First-principles data

amorphous SiO2 surface bearing 4.1 OH groups per nm², reaction O-H* + Mo(NtBu)2(NMe2)2 → O-Mo(NtBu)2(NMe2)* + HNMe2 (Mo(NtBu)2(NMe2)2 = bis(tert-butylimido)bis(dimethylamido)molybdenum) at a full inhibitor layer of bis(dimethylamino)dimethylsilane (bound by SiMe2(NMe2)2 + H* → SiC4H12N* + C2H7N; 2.1 per nm²), less one molecule per cell,, supercell area of 1.45 nm² / HSE06-D3(BJ)//r²SCAN+rVV10 (remark: not checked against measurements; from a constrained structure, not a true saddle; one patch of a glass that a learned potential made; the reference layer relaxed to a lower form; the slab has a lower form) / transition-state energy referenced to the reactants at infinite separation: -0.57 eV / ΔE‡ (from the adsorbed state): 0.43 eV